Calculated properties

Compound & Case & Functional & Remark & Vibrational frequency of S in the fixed host (lowest of three modes) [cm⁻¹] & Vibrational frequency of S in the fixed host (middle of three modes) [cm⁻¹] & Vibrational frequency of S in the fixed host (highest of three modes) [cm⁻¹] \\
\hline
subsurface interstitial S under the stepped Ir(211) surface & 1.4 S atoms/nm², most stable site 2.15 to 4.3 Å deep & rev-vdW-DF2 & metastable, as a structure with a displaced host atom lies over 1 eV lower & 438 & 468 & 489 \\
S/Mo(111) & 1.9 S atoms per nm², energetically preferred site & rev-vdW-DF2 & - & 147 & 265 & 270 \\